1. interstitial O at the asymmetric Σ51 (1 -4 0)/(-10 -2 7) GB (48.9°) in bcc Mo, stability rank 76 (of 121 sites, from the most stable down) by ML interatomic potential, 0.81 solute atoms per nm² of area: DFT-r2SCAN (remark: the solute changed the boundary's structure) shortest O-Mo distance 2.01 Å, Bader charge of the O solute -1.25 e, Voronoi volume of the O solute 11.9 Å³